Simulation summary

With HSE06 hybrid DFT, we obtain for polar orthorhombic (Pca21) Hf0.5Zr0.5O2 with Be on 6.25% of the cation sites and compensating vacancies on 3.12% of the O sites (stress-free, one quasi-random Hf15Zr15Be2O62 cell, single domain, axis 1 the long one and 3 along the polarization as counted from fluorite) (remark: not checked against measurements) a stiffness tensor element c11 of 314 GPa, a stiffness tensor element c22 of 383 GPa, a stiffness tensor element c33 of 397 GPa, a stiffness tensor element c23 of 129 GPa, a stiffness tensor element c13 of 101 GPa and a stiffness tensor element c12 of 122 GPa.
Calculations on polar orthorhombic (Pca21) ZrO2 with Er on 6.25% of the cation sites and compensating vacancies on 1.56% of the O sites (stress-free, one quasi-random Zr30Er2O63 cell, single domain, axis 1 the long one and 3 along the polarization as counted from fluorite) with r2SCAN meta-GGA (remark: not checked against measurements) yield a stiffness tensor element c11 of 339 GPa, a stiffness tensor element c22 of 374 GPa, a stiffness tensor element c33 of 373 GPa, a stiffness tensor element c23 of 125 GPa, a stiffness tensor element c13 of 105 GPa and a stiffness tensor element c12 of 135 GPa.